According to DD-RSH-CAM, the point defect Y_{Ga} in alpha-Ga2O3 (remark: this charge state isn't settled) has a minimum Y–O interatomic distance in charge state +2 of 2.05 angstrom and an Y displacement from the ideal lattice site, charge state +2 of 0.39 angstrom.